compound, space group, theory, net moment [μB per atom]
VFrTe2, "C2/c, No. 15", PBEsol+SOC, 0.50